Calculated properties

compound; space group; case; method; remark; surface energy [J/m2]
(100) Fe1 Sc1 Si1 surface; I4/mmm, tetragonal; 5.8 Å film; GGA-PBEsol; -; 2.30
(10-11) Al1 Zn4 surface; R-3m, rhombohedral; 9.6 Å film; MACE-MPA-0 (machine-learned potential); -; 0.68
Y5SiSe4; I4/m; (100) surface, 4.5 Å film; r²SCAN; -; 1.00
(100) GdFeO3-type YVO3 surface; -; 8.4 Å film; GGA-PBEsol; -; 1.47
(110) Ba2 Ga1 Sn6 surface; Fm-3m, cubic; 14.4 Å film; optB88-vdW; doubtful: it includes the strain energy of another functional's geometry; 0.47
(11-20) Ag3 Au1 In1 surface; R3m, rhombohedral; 5.9 Å film; LDA; doubtful: it includes the strain energy of another functional's geometry; 1.21
BaMg2AuZn; I4mm; (100) surface, 9.0 Å film; PBEsol+D3(BJ); doubtful: it includes the strain energy of another functional's geometry; 0.99
(100) Au1 Ga1 Mg2 Sr1 surface; I4mm, tetragonal; 8.9 Å film; PET-OMAD-S (machine-learned potential); -; 0.78
TaIr; Pmma; (001) surface, 9.6 Å film; PET-OMAD-S (machine-learned potential); -; 2.56
(10-11) Ca4 Pd1 Pt2 surface; R-3m, rhombohedral; 8.3 Å film; MS1; -; 0.87
(110) Ir1 Ta8 surface; I4/mmm, tetragonal; 20.5 Å film; r²SCAN; -; 2.86
(110) Au1 La3 S6 surface; P-1, triclinic; 10.7 Å film; r²SCAN; doubtful: the cells may differ in a second way, such as a distortion that only some of them made, so their differences needn't come from the stated change; 0.61